* monoclinic Pt$_{2}$S$_{4}$SeTaTe (space group Cm, monoclinic): DFT-LDA (remark: doubtful: it includes the strain energy of another functional's geometry) mixing energy relative to TaPt$_{2}$Se$_{5}$Te and TaPt$_{2}$S$_{5}$Te in the Cm structure -17.69 meV atom⁻¹